DFT results

* a-SiO2 with F coverage of 4.1 nm⁻², surface O atom (bonded to 2 Si, and to Al of the adsorbate; 0.6 Å below the adsorbate-free surface's top heavy atom) beside intact adsorbed AlCl3, surface concentration Γ = 0.69 nm⁻²: r2SCAN+rVV10 (remark: one small patch, and a learned potential made the glass; the surface is metastable, as it has a lower form) shortest O-Si bond distance 1.68 Å, longest O–Si bond 1.70 Å, O(surface)-Al(adsorbate) bond distance 1.97 Å